Simulation summary

1. MgZn7Se8 in F-43m, Ge on Se's site, an ordered alloy, on the 16e site with 4 Zn neighbours at a mean 2.47 Å: HSE06 emission width at 300 K (hole capture at charge -1) 0.36 eV
2. rhombohedral AlLaO₃ in R3̄c, Rh_Al defect: DD-RSH-CAM emission width at 300 K (electron capture at charge +1) 0.69 eV
3. ordered Ga₀.₇₅Al₀.₂₅P in P4̄3m, Co_Ga defect, ordered alloy: HSE06 (remark: this method missed its lab check on levels) emission width at 300 K (electron capture at charge 0) 0.24 eV
4. ordered Ga₀.₂₅Al₀.₇₅P in P4̄3m, Na_Ga defect, ordered alloy: DD-RSH-CAM emission width at 300 K (electron capture at charge -1) 0.34 eV
5. α-As₂Se₃, Au_As defect, 4e site, 3-fold Se coordination, ⟨d⟩ = 2.43 Å: HSE06 (remark: a lower state may be missing) emission width at 300 K (electron capture at charge 0) 0.27 eV
6. rutile TiO₂, Re_Ti defect: HSE06 emission width at 300 K (hole capture at charge +2) 0.70 eV
7. ordered ZnSe₀.₂₅S₀.₇₅ in P4̄3m, Rh_Zn defect, ordered alloy: DD-RSH-CAM emission width at 300 K (hole capture at charge -1) 0.37 eV
8. B-Nb₂O₅ in C2/c, Coᵢ defect: HSE06 (remark: a lower state may be missing; this method missed its lab check on levels) emission width at 300 K (electron capture at charge +4) 0.61 eV
9. zircon (ZrSiO₄), Ba_Zr defect: DD-RSH-CAM emission width at 300 K (electron capture at charge -1) 0.87 eV
10. rhombohedral TiBaO₃ in R3m, Ni_Ba defect: DD-RSH-CAM (remark: this method missed its lab check on levels) emission width at 300 K (electron capture at charge +1) 0.78 eV
11. ordered Mg₀.₇₅Cd₀.₂₅Te in P4̄3m, Bi_Cd defect, ordered alloy: DD-RSH-CAM emission width at 300 K (hole capture at charge 0) 0.50 eV
12. ordered Ga₀.₁₂₅Al₀.₈₇₅N in Cm, Ag_Al defect, chemically ordered alloy, 2a site, 4 N neighbors, mean bond length 1.90 Å: HSE06 emission width at 300 K (electron capture at charge -1) 0.54 eV
13. ordered inverse spinel Zn2SnO4 in P4122, No. 91, Er-on-Sn substitution: DD-RSH-CAM (remark: a charge may not be stable; this method missed its lab check on levels) emission width at 300 K (electron capture at charge 0) 0.73 eV